Calculated properties

Calculations on TaNbO4 (Cmmm) with LDA (remark: doubtful: it includes the strain energy of another functional's geometry) yield an enthalpy of formation of -2.96 eV per atom.
Calculations on δ-AuSn with PW91 yield an electronic density of states near the Fermi level (within about 0.2 eV) of 0.335 states/eV per atom and an average vF of 11.29 10⁵ m/s.